DFT results

Calculations on lithium in an interstitial position (Li_{i}) in wurtzite CdSe with r²SCAN+rVV10 yield a Bader charge on Li for defect charge state q = +1 of 0.90 e. Calculations on Li on Ti's site in cubic SrTiO3 in Pm-3m with DFT (r2SCAN) (remark: this charge state isn't settled) yield a Bader charge on Li for defect charge state q = +1 of 0.89 e, a Bader charge on Li for defect charge state q = 0 of 0.89 e and a Bader charge on Li for defect charge state q = -3 of 0.90 e. With r²SCAN+rVV10, we obtain for lithium in an interstitial position (Li_{i}) in cubic In3AlAs4 in P-43m (ordered alloy) a Bader charge on Li for defect charge state q = +1 of 0.87 e.